formula; symmetry; case; theory; remark; surface energy [J/m²]
(10-1)-oriented Ti2VO5 surface; C2/c, monoclinic; -; DFT-r2SCAN; -; 1.31
(100)-oriented Ag3ZrTe4 surface; P-43m, cubic; -; DFT-r2SCAN; -; 0.29
Zr3TiPb2N2; P3m1; (01-11) surface; DFT-r2SCAN; -; 1.28
(111)-oriented Th2B2C3 surface; Pnnm, orthorhombic; -; DFT-r2SCAN; -; 1.17
ZnBeSi2N4; I-4; (101) surface; DFT-r2SCAN; may be polar; 3.00
(011)-oriented Se2I2 surface; Aea2, orthorhombic; -; r2SCAN+rVV10; -; 0.18
(210)-oriented double perovskite Ba2ScNbO6 surface; Fm-3m, cubic; -; DFT-r2SCAN; -; 1.32
YMgCo2Ni2; Imm2; (101) surface; DFT-r2SCAN; -; 1.78
Cu9S5; R-3m; (01-15) surface; DFT-r2SCAN; perhaps lowered by a distortion; 0.19
(021)-oriented Au3AsSe4 surface; Pmn2_1, orthorhombic; -; DFT-r2SCAN; perhaps lowered by a distortion; 0.09
(11-1)-oriented POBr2F surface; P2_1/c, monoclinic; -; r2SCAN+rVV10; perhaps lowered by a distortion; 0.11
(010)-oriented BaO3 surface; Aea2, orthorhombic; -; DFT-r2SCAN; -; 0.41
Ba5Y8Mn4O21; I4/m; (321) surface; DFT-r2SCAN; -; 1.17
(131)-oriented TiTaSi surface; Fmmm, orthorhombic; -; DFT-r2SCAN; -; 2.57
(001)-oriented ZrCr2 surface; Cmcm, orthorhombic; -; DFT-r2SCAN; -; 2.19
(01-12)-oriented Mn5Co2 surface; R-3m, rhombohedral; -; DFT-r2SCAN; -; 2.05
(110)-oriented Y3Au surface; Pnma, orthorhombic; -; DFT-r2SCAN; -; 1.10
(110)-oriented Hg2ZnS3 surface; Cmc2_1, orthorhombic; -; DFT-r2SCAN; -; 0.28
(011)-oriented YTaN2 surface; Pnma, orthorhombic; -; DFT-r2SCAN; -; 1.92
(021)-oriented CoPt3O6 surface; Cmmm, orthorhombic; -; DFT-r2SCAN; -; 1.35
(118)-oriented Cd5OS4 surface; I-4m2, tetragonal; -; r2SCAN+rVV10; -; 0.73
(0001)-oriented Ni2In-type Rb2S surface; -; -; DFT-r2SCAN; may be polar; 0.44
Mn2Al3; P4132; (310) surface; DFT-r2SCAN; -; 1.56
(001)-oriented Sc4NiAu3 surface; P4/mmm, tetragonal; treated as non-magnetic; DFT-r2SCAN; -; 1.51